Task: estimate the r2SCAN+U result for rhombohedral Cu3MgGeTc3O12 (No. 146).
Answer: atomic volume 10.2 Å³ per atom